First-principles data

## CrTiCN (Cm)
revPBE results
remark: doubtful: it includes the strain energy of another functional's geometry
ΔE_f: -0.8 eV/atom

## Cd2Zn3S3Se2 (R3m)
LDA results
ΔE_f: -0.7 eV/atom

## Cd3S2Se (I4/mmm)
LDA results
ΔE_f: -0.5 eV/atom

## Cd2BiAsTe6 (P31m)
PBE results
ΔE_f: -0.1 eV/atom

## CdCuH2F2 (Cmmm)
rev-vdW-DF2 results
ΔE_f: -0.8 eV/atom

## TiTaO4 (Cmmm)
PBEsol results
ΔE_f: -2.9 eV/atom

## In3GaAs4 (Cm)
PET-OMat-S (machine-learned potential) results
ΔE_f: -0.2 eV/atom

## GePdO2 (Imma)
PBE results
ΔE_f: -0.8 eV/atom

## AgCuSn2 (P-3m1)
PBEsol results
ΔE_f: 0.0 eV/atom

## Ca2Ge (P63/mmc)
MACE-MPA-0 (machine-learned potential) results
ΔE_f: -0.6 eV/atom

## CuTaO3 (R-3c)
PBEsol results
ΔE_f: -2.1 eV/atom

## Mg4GeSiO8 (I-4)
MACE-MPA-0 (machine-learned potential) results
ΔE_f: -2.7 eV/atom